Calculated properties

compound, symmetry, method, n(La 5d) per atom summed over filled states, n(La 4f) per atom summed over filled states, EF-referenced center of mass of the occupied La 4f partial DOS [eV], n(As 4s) per atom summed over filled states, EF-referenced center of mass of the occupied As 4s partial DOS [eV], n(As 4p) per atom summed over filled states
monoclinic La6As2P3Se, C2/m, r2SCAN+rVV10, 1.9, 0.2, -2.01, 1.5, -10.14, 3.8